DFT results

LaO4Sb (001) surface [I4_1/a, #88], 11.6 Å thin film; GGA-PBEsol; ionization potential 7.11 eV
Cd2Hg2MgS5 (100) surface [I-4m2, #119], 4.1 Å thin film; HISS+SOC; ionization potential 6.71 eV
F4LiMn (110) surface [P2_1/c, #14], 8.5 Å thin film; r2SCAN+rVV10; ionization potential 7.17 eV
Cd2OS (010) surface [Cm, #8], 3.9 Å thin film; HISS; ionization potential 7.13 eV
Cd2HgO3 (010) surface [Imm2, #44], 21.7 Å thin film; HLE17; ionization potential 7.09 eV
CuAlSe2 [R3m], (11-20) surface, 7.9 Å film; HSE; ionization potential 5.91 eV
IrBiO4 [P21/c], (001) surface, 3.7 Å film; r²SCAN; ionization potential 5.49 eV
BaTeSe2 [C2/c], (001) surface, 7.2 Å film; r²SCAN; ionization potential 4.69 eV
O2Y (010) surface [C2/m, #12], 5.6 Å thin film; HISS; ionization potential 5.23 eV
KRbS4Sb2 (100) surface [C2, #5], 19.0 Å thin film; AM05; ionization potential 4.40 eV
CaSn2Te3 [P-3m1], (11-20) surface, 11.1 Å film; r²SCAN; ionization potential 4.29 eV
AgNiO2 (100) surface [C2/m, #12], 15.6 Å thin film; r²SCAN; ionization potential 5.36 eV
Sr3AsSb [Pmmn], (100) surface, 9.5 Å film; r²SCAN; ionization potential 3.11 eV
CaMgP2Sr, slab model of the (110) surface, thickness ≈ 8 Å, indices referred to the ordered cell, Ba substituted for the outermost Ca; r²SCAN; ionization potential 2.31 eV
2H-YCuO2 [P63/mmc], (11-20) surface, 5.3 Å film; GGA-PBEsol; ionization potential 3.63 eV
In4AlP5 [I-4m2], (100) surface, 8.2 Å film; GGA-PBEsol; ionization potential 5.29 eV